CdS [F-43m], in tension along [111], other stresses relaxed; GGA-PBEsol; true tensile stress (at 1% tensile strain): 0.70 GPa; true tensile stress (at 2.5% tensile strain): 1.79 GPa; true tensile stress (at 5% tensile strain): 3.65 GPa; true tensile stress (at 7.5% tensile strain): 5.58 GPa; true tensile stress (at 10% tensile strain): 7.47 GPa; true tensile stress (at 12.5% tensile strain): 9.20 GPa
Ag [Fm-3m], in tension along [211], other stresses relaxed; r²SCAN (remark: past the first instability in r2SCAN); true tensile stress (at 10% tensile strain): 5.80 GPa; true tensile stress (at 12.5% tensile strain): 6.40 GPa; true tensile stress (at 15% tensile strain): 6.70 GPa; true tensile stress (at 17.5% tensile strain): 6.74 GPa; true tensile stress (at 20% tensile strain): 6.60 GPa